ordered Mg0.5Zn0.5Se (space group Pmn21), antisite Se on the Zn sublattice
functional: r2SCAN+rVV10 with HSE06 band edges
(-/2-) level relative to the valence band maximum: 1.98 eV
(-/2-) level's depth below the conduction band minimum: 1.03 eV